According to band alignment (HSE06, as a correction to r²SCAN+rVV10), a (001)-oriented Nb2 S5 Se1 surface (No. 2) (against: TiO2) has an electron barrier height Φ_e from rutile-phase TiO2 at the lowest-energy face calculated with HSE06 of 0.65 eV, a hole barrier height from rutile TiO2 (HSE06) of -2.97 eV and a min(CBO, VBO) with respect to rutile TiO2 (HSE06) of -2.97 eV.